DFT results

Calculations on Al2La (I4_1/amd, #141) with r2SCAN yield a bulk modulus of 65 GPa. Measurements on Al2La (Fd-3m) find a bulk modulus of 69 GPa.